Computed values

the Y-Ni-Zn compound YNi₄Zn₂ [I4/mmm] was studied in DFT-r2SCAN, where its PDOS(EF) of yttrium 4d orbitals per eV per atom of Y equals 0.45, its PDOS(EF) of nickel 3d orbitals per eV per atom of Ni equals 0.77 and its PDOS(EF) of zinc 3d orbitals per eV per atom of Zn equals 0.017.
cobalt palladium germanide (CoPdGe₄) [R-3m] was studied in DFT-r2SCAN, where its PDOS(EF) of cobalt 3d orbitals per eV per atom of Co equals 0.47, its PDOS(EF) of palladium 4d orbitals per eV per atom of Pd equals 0.16, its PDOS(EF) of germanium 4s orbitals per eV per atom of Ge equals 0.072 and its PDOS(EF) of germanium 4p orbitals per eV per atom of Ge equals 0.21.